{"formula": "Ti2NbMo3", "sg": "Amm2", "case": "(010)-oriented surface, film thickness 4.4 Å", "xc": "r²SCAN", "remark": "doubtful", "density of states within about 0.2 eV of the Fermi level [states/eV per atom]": 1.288}
{"formula": "praseodymium cuprate (Pr2CuO4)", "sg": "I4/mmm", "case": "(100)-oriented surface, film thickness 7.8 Å", "xc": "GGA-PBEsol", "density of states within about 0.2 eV of the Fermi level [states/eV per atom]": 1.797, "spin polarisation near the Fermi level [%]": 96.90, "largest spin moment on one atom [μB]": 1.661}
{"formula": "YCuSb2", "sg": "P4/nmm", "case": "(100)-oriented surface, film thickness 6.4 Å", "xc": "rev-vdW-DF2", "density of states within about 0.2 eV of the Fermi level [states/eV per atom]": 0.549}
{"formula": "Ti2RhSi2", "sg": "C2/m", "case": "(100)-oriented surface, film thickness 8.6 Å", "xc": "HSE", "density of states within about 0.2 eV of the Fermi level [states/eV per atom]": 0.285}
{"formula": "La3Al2Sn2", "sg": "Immm", "case": "(100) surface, 4.4 Å film", "xc": "r²SCAN", "density of states within about 0.2 eV of the Fermi level [states/eV per atom]": 1.242}
{"formula": "CaCu4Zn4", "sg": "I4/m", "case": "(101)-oriented surface, film thickness 15.1 Å", "xc": "LDA", "density of states within about 0.2 eV of the Fermi level [states/eV per atom]": 0.407}
{"formula": "ScV2B6", "sg": "P6/mmm", "case": "(10-10)-oriented surface, film thickness 4.5 Å", "xc": "GGA-PBEsol", "density of states within about 0.2 eV of the Fermi level [states/eV per atom]": 0.569}
{"formula": "RhPt3Pd3", "sg": "R-3", "case": "(0001)-oriented surface, film thickness 9.0 Å", "xc": "HSE", "density of states within about 0.2 eV of the Fermi level [states/eV per atom]": 1.290}
{"formula": "Ta4W3", "sg": "Cm", "xc": "HSEsol", "density of states within about 0.2 eV of the Fermi level [states/eV per atom]": 0.627}
{"formula": "Co3PdNi", "sg": "Cmcm", "xc": "LDA", "density of states within about 0.2 eV of the Fermi level [states/eV per atom]": 0.950, "spin polarisation near the Fermi level [%]": -64.40, "largest spin moment on one atom [μB]": 1.704}
{"formula": "Ti5C4O", "sg": "Immm", "case": "(001)-oriented surface, film thickness 7.6 Å", "xc": "LDA", "density of states within about 0.2 eV of the Fermi level [states/eV per atom]": 0.282}
{"formula": "Pd3AuZn4", "sg": "P4/mmm", "case": "(110) surface, 6.1 Å film", "xc": "r²SCAN", "density of states within about 0.2 eV of the Fermi level [states/eV per atom]": 0.327}
{"formula": "Cu2Ni3Sn2", "sg": "Cm", "xc": "HSE", "density of states within about 0.2 eV of the Fermi level [states/eV per atom]": 0.438}
{"formula": "ZrSnS2Se2", "sg": "C2/m", "case": "2D sheet, 3L", "xc": "rVV10", "density of states within about 0.2 eV of the Fermi level [states/eV per atom]": 0.223}
{"formula": "Ca5Ag", "sg": "P4/mmm", "case": "(101) surface, 11.0 Å film", "xc": "r²SCAN", "density of states within about 0.2 eV of the Fermi level [states/eV per atom]": 1.184}
{"formula": "LaCoAl", "sg": "C2/m", "xc": "GGA-PBEsol", "density of states within about 0.2 eV of the Fermi level [states/eV per atom]": 0.703}